Within r2SCAN+rVV10, the NaBC6H3F5(001) surface (P2_1) (terminated by F over F and C) is found to have a surface energy σ of 0.10 J/m².
Within r2SCAN, a dilute In dopant in cubic TiAl3 (remark: it replaces Al) is found to have a ΔH_sol at saturation of 0.63 eV and a ΔV of 7.1 Å³ per solute atom.
A (0001)-oriented surface of calcium copper zinc arsenide (Ca3Cu2Zn2As4) (P-3m1) (terminated by Zn over As, from the bulk band edges) was studied in HSE06, where its valence band maximum below the vacuum level equals 3.88 eV.
A vanadium substitutional on Mg in magnesium scandium gallium oxide (MgScGaO4) (Imma) was studied in r2SCAN with HSE06 band edges, where its no. of unpaired electrons for defect charge +3 equals 0.00, its no. of unpaired electrons for defect charge +2 equals 1, its no. of unpaired electrons for defect charge +1 equals 2 and its no. of unpaired electrons for defect charge 0 equals 3.